Simulation summary

Q: What does GGA-PBE give for tetragonal Cr3N4Ta3W2 in P4mm, #99 (at 2 GPa)?
A: The theoretical band gap is 0.00 eV.

Task: estimate the GGA-PBEsol result for orthorhombic CoFe2Pt in Cmmm, #65 (on the lattice of Fe2CoNi) (remark: doubtful).
Answer: density of states within about 0.2 eV of the Fermi level 1.059 states/eV per atom and spin polarisation near the Fermi level -6.90 %

Q: What does PW91 give for GeTiO4 in Cmmm (on the lattice of GeSiO4)?
A: The hole mass (harmonic mean over directions) is 1.444 m_e.

Task: estimate the PET-OMAD-S (machine-learned potential) result for monoclinic ordered InP0.6As0.4 in Cm, #8 (-1.2% uniaxial strain along [010]).
Answer: energy relative to the unstrained cell 0.917 meV/atom and uniaxial stress, positive in tension -0.946 GPa

Q: What does GGA-PBEsol give for orthorhombic ordered Cd0.2Zn0.8S0.2Se0.8 in Imm2, #44?
A: The volume is 23.3 Å³/atom.

Q: What does GGA-PBEsol give for orthorhombic B2FePd in Amm2, #38 (on the lattice of FeNiB2)?
A: The density of states within about 0.2 eV of the Fermi level is 0.420 states/eV per atom, the mean Fermi velocity is 3.423 10⁵ m/s, the spin polarisation near the Fermi level is -6.92 % and the largest spin moment on one atom is 0.986 μB.

Q: What does PET-MAD-S 1.6 (machine-learned potential) give for rock-salt InP in Fm-3m?
A: The bulk modulus is 78 GPa.
Measurements on it find a bulk modulus of 130 GPa (NaCl, high-pressure phase, extrapolated to zero pressure, ADXD).

Q: What does GGA-PBEsol give for monoclinic CeNa2Se4Y in C2/m, #12?
A: The volume is 25.8 Å³/atom.

Task: estimate the rigid-ion Morse (force field) result for orthorhombic ordered Mg0.5Zn0.5O in Pmc21, #26 (+2% uniaxial strain along [100]) (remark: without LO-TO splitting).
Answer: highest zone-center phonon frequency 636 cm-1

Task: estimate the GGA-PBE result for tetragonal O6PbSnSrTi in I-4, #82.
Answer: hole mass (harmonic mean over directions) 1.309 m_e

Q: What does WC give for monoclinic ordered TiNiGe0.5Si1.5 in Pm, #6?
A: The density of states within about 0.2 eV of the Fermi level is 0.625 states/eV per atom.

Q: What does GGA-PBE give for orthorhombic C3N5Nb8 in Pmmm, #47?
A: The lattice constant a is 3.135 Å, the lattice constant b is 4.425 Å, the lattice constant c is 12.69 Å, the density is 8.010 g/cm³, the mean distance to the nearest neighbour is 2.193 Å and the shortest distance from Nb to its first shell of neighbours is 2.152 Å.